## α-Ga2O3 (R-3c) with Sn on 6.25% of the Ga sites (2.6×10²¹ cm⁻³), periodic array of neutral dopants, at the undoped r2SCAN lattice, no spin-orbit coupling
TASK on r2SCAN geometries results
remark: the same calculation in HSE06 missed its lab check
theoretical ΔEg on doping (host-like band edges): -0.211 eV

## the gas-phase dissociation TeMePh → TePh + CH3
CCSD(T)//ωB97X-D3(BJ) results
remark: not checked against measurements
ΔE_diss(0 K): 2.16 eV

## hydrolysis of the Si–O bond in the SiO2 cluster model SiF3-OSi(OH)3 by H2O in aqueous solution, 6 further explicit waters, in pure water, associative path
LC-ωPBE-D3(BJ)/SMD//B3LYP-D4 results
remark: this method missed its lab check
ΔG of the product complex vs. separated reactants (25 °C): -2.4 kJ mol⁻¹

## 2D NbOClI (NbOI2 prototype), Cl top / I bottom, relaxed from a polar start
PBEsol with spin-orbit coupling results
remark: not checked against measurements
valence band maximum relative to the vacuum above (at 0.25 of the way from X to S): -6.023 eV
energy of the conduction band bottom at the zone centre with the top-side vacuum level set to zero: -5.333 eV

## CuAl2 (copper dialuminide) (I4/mcm), random distribution of Ag on the Al sublattice, 11.9 per 100 lattice sites, or 18% of the Al sites
r2SCAN on PBEsol geometries results
approximate Cu share of the projected DOS at the Fermi level: 50 %
approximate Al share of the projected DOS at the Fermi level: 34 %
approximate Ag share of the projected DOS at the Fermi level: 16 %

## MoO2F2(g) + HN(CH3)2(g) → MoO2(N(CH3)2)F(g) + HF(g)
PW6B95-D3(BJ)//ωB97X-D3(BJ) results
remark: the same calculation in ωB97M-V missed its lab check on activation energies
Δ‡H at 298 K (singlet PES, referenced to separated reactants): 25.9 kJ mol⁻¹

## diamond cubic silicon (Fd-3m), complex formed by gold on a lattice site and vanadium at an interstitial site, charge -1, spin 3/2, about C3v symmetry, nucleus: V with 9 Si at 2.49 to 2.72 Å and 1 Au at 2.61 Å, part of the defect and with the most spin
PBEsol on HSE06 geometries results
remark: sensitive to the k-mesh
Voronoi spin population of the atom: 1.556 electrons

## Re_Cu substitutional defect in amorphous Cu50Zr50, mean over sites
r2SCAN results
remark: this method missed its lab check; a learned potential made the glass; some hops end in hardly any well; only 1 site gave a value; sites were chosen for an easy hop of the host's atom
Ea(vacancy hop) − Ea(Cu self-hop), from barrier difference minus vacancy binding: -0.18 eV